Within HSE06 on r²SCAN+rVV10 geometries, a free-standing (-101) film of 8 cation layers cut from monoclinic (P21/c) Hf0.5Zr0.5O2 (Hf and Zr in alternate planes, with 3 × (O replaced by NH) on each face per 35 Å² cell) (remark: this method missed its lab check; sensitive to the arrangement of H; the k-mesh can miss a band edge) is found to have an ionization energy from the bulk VBM averaged over both surfaces of 6.10 eV.
Within one-shot HSE06 on r²SCAN+rVV10 orbitals and geometries, a free-standing HfO<sub>2</sub> slab (parent phase: polar orthorhombic Pca21, orientation: (111), cation layers: 4) (polar axis c, 1×2 cell, with 1 × (O²⁻ added on the positive face and O²⁻ taken off on the negative face) per 90 Å² cell) (remark: not checked against measurements; the k-mesh can miss a band edge) is found to have an ionisation energy of the positively polarised face of 7.97 eV, an ionization potential (IP) of the negative polar face of 7.61 eV, a depth of the conduction band minimum below the vacuum level of the positive polar face of 2.40 eV, an electron affinity χ of the negatively poled surface of 2.04 eV and a calculated bandgap (counting any surface states) of 5.6 eV.
Within HSE06 on r²SCAN+rVV10 geometries, a slab model of the monoclinic ZrO<sub>2</sub> (-111) surface (P21/c, free-standing, 3 cation layers) (in-plane lattice relaxed, with areas as cut, bare) (remark: not checked against measurements; the k-mesh can miss a band edge) is found to have an ionisation energy (mean of both faces) of 7.63 eV, an E<sub>ea</sub> averaged over the two sides of 2.47 eV and a calculated bandgap (counting any surface states) of 5.2 eV.